Task: estimate the MEAM (force field) result for 24R-SiC (+3.6% [0001]/[1-100] shear strain).
Answer: energy relative to the unstrained cell 4.831 meV/atom and shear stress 4.196 GPa

Task: estimate the DFT-PBE result for Li4AgF5 (space group C2/m) (-0.75% biaxial strain in the (001) plane).
Answer: energy relative to the unstrained cell 0.460 meV/atom and mean in-plane stress, positive in tension -0.860 GPa

Task: estimate the PET-OMat-S (machine-learned potential) result for Co3Ni4Cu3 (space group P3m1) ((0001) plane strained biaxially by -2%).
Answer: energy relative to the unstrained cell 11.34 meV/atom and mean in-plane stress, positive in tension -8.515 GPa

Task: estimate the DFT (LDA) result for h-MgO (under uniaxial strain of +1.5% in the [0001] direction).
Answer: energy relative to the unstrained cell 1.761 meV/atom and uniaxial stress, positive in tension 3.429 GPa